Q: What does HSE06@PBE give for SnSiO4 in Cmmm (+1% biaxial strain in the (001) plane)?
A: The calculated band gap is 3.87 eV.

Q: What does PBEsol give for wurtzite Si₀.₅Ge₀.₅ (-0.75% axial strain in the [1-100] direction)?
A: The mean ε_trans is 0.139 %.

Task: estimate the PBE result for CsAuAgCl3 in Ama2.
Answer: ΔHf -0.88 eV/atom

Q: What does MACE-MPA-0+D3(BJ) (machine-learned potential) give for orthorhombic Ta₂O₅ in Pmmn, no. 59?
A: The ΔE relative to Pbam is -107.2 meV atom⁻¹.

Q: What does PBE+D4 give for cubic perovskite LaAlO₃?
A: The conduction-band effective mass is 0.56 m₀.

Q: What does LDA give for hexagonal GaInO₃ in P6₃/mmc, no. 194?
A: The lowest optical phonon frequency at Γ (imaginary shown as negative) is 84.94 cm⁻¹, the average high-frequency dielectric constant is 4.477 and the n_avg (long-wavelength limit, mean over directions) is 2.116.

Task: estimate the LDA result for monoclinic ordered In₀.₇₅Ga₀.₁₂₅Al₀.₁₂₅N in Pm, no. 6 (at a pressure of 9 GPa).
Answer: calculated minimum direct energy gap 0.161 eV

Task: estimate the PBE0 result for monoclinic ordered WS₁.₅Se₀.₅ in Cm, no. 8 (+2% (100) biaxial strain) (remark: doubtful: it includes the strain energy of another functional's geometry).
Answer: strain energy Es 11.86 meV atom⁻¹

Task: estimate the PET-MAD-S 1.6 (machine-learned potential) result for monoclinic LiBiO₃ in P2₁/c, no. 14.
Answer: cell volume per atom 13.5 Å³/atom

Q: What does HSE06 give for trigonal YAl₃Ga₂N₆ in P3m1, no. 156 (ε_biax = -3.6% in the (0001) plane, all other strains zero)?
A: The calculated band gap is 1.07 eV.

Q: What does r2SCAN give for CoWP in Pnma?
A: The near-Fermi-level density of states (DOS, window half-width ≈ 0.4 eV) is 0.596 states/eV per atom.

Q: What does PBEsol give for orthorhombic Pb₂AuSbS₄ in Pmmm, no. 47 (at a pressure of 1.5 GPa)?
A: The near-Fermi-level density of states (DOS, window half-width ≈ 0.2 eV) is 0.158 states/eV per atom.

Q: What does r2SCAN+D3(BJ) give for trigonal HfZrSnTe₆ in P3m1, no. 156?
A: The ΔHf is -0.72 eV/atom.

Task: estimate the SevenNet-l3i5 (machine-learned potential) result for tetragonal Al₂O₃ in P-4m2, no. 115.
Answer: ΔHf -2.37 eV/atom
In the lab, Al2O3 (corundum, R-3c) shows a formation enthalpy of -1675 kJ/mol.

Task: estimate the r2SCAN result for a two-dimensional (2D) nanosheet of ordered Hf₀.₇₅Ti₀.₂₅S₂ (under an in-plane biaxial strain of -2%).
Answer: electron affinity 5.61 eV

Task: estimate the PBEsol result for trigonal SnReS₂Se₂ in P3m1, no. 156 (remark: doubtful: it includes the strain energy of another functional's geometry).
Answer: ΔHf -0.07 eV/atom

Q: What does PET-MAD-S 1.6 (machine-learned potential) give for tetragonal Zr₂AuCuSi₄ in P-4m2, no. 115?
A: The elastic constant C44 is 94.78 GPa.

Q: What does PBE give for TiTaSiGe in Pmmm (+1% biaxial strain in the (001) plane)?
A: The cell volume per atom is 16.1 Å³/atom.

Task: estimate the PBE result for zincblende CdS in F-43m, no. 216.
Answer: bulk modulus B0 54 GPa
Measurements on CdS (P63mc) find a bulk modulus of 62 GPa.

Q: What does PBEsol give for KNbO2S in P4mm (remark: doubtful)?
A: The conduction-band effective mass is 0.49 m₀.

Task: estimate the r2SCAN+rVV10 result for PbSnO2 in P4mm (+3.6% biaxial strain in the (001) plane).
Answer: calculated band gap 1.14 eV

Q: What does LAK give for monoclinic W₂MoGeSi₅ in Cm, no. 8?
A: The near-Fermi-level density of states (DOS, window half-width ≈ 0.2 eV) is 0.067 states/eV per atom.

Q: What does r2SCAN+D3(BJ) give for PHF2 in P212121 (at 3 GPa)?
A: The unit-cell parameter a is 4.040 angstrom, the unit-cell parameter b is 5.819 angstrom, the c-axis length is 7.190 angstrom, the calculated density is 2.750 g/cm^3, the nearest-neighbor distance averaged over all atoms is 1.503 angstrom and the distance from hydrogen to the closest atom in its first coordination shell is 1.398 angstrom.

Q: What does LDA give for trigonal ordered In₀.₅Sc₀.₅N in P3m1, no. 156 (with the lattice vectors of InAlN₂)?
A: The lowest optical phonon frequency at Γ (imaginary shown as negative) is 77.61 cm⁻¹, the average high-frequency dielectric constant is 6.447 and the n_avg (long-wavelength limit, mean over directions) is 2.539.